1. c-Si, Mg<sub>Si</sub> defect, charge -1, spin 1/2, about C3v symmetry, nucleus: Si with 4 Si at 2.35 to 2.36 Å, 5.77 Å from the atom with the most spin, mean of 3 alike: HSE06 local spin population from Voronoi analysis 0.015 electrons, local s-channel spin population (PAW-sphere projection) 0.001 electrons, site-projected net spin of p character (PAW sphere) 0.006 electrons